With rev-vdW-DF2, we obtain for SiH3CH3 on CH3-covered, Si-terminated NiSi2(111) (CH3 coverage 5.2 nm⁻²) (slab cell with a surface area of 1.15 nm²) (remark: this method missed its lab check on clean surfaces) an adsorption energy (negative if bound) of -0.27 eV and a change in adsorption energy from the clean surface (positive if weaker) of 0.00 eV.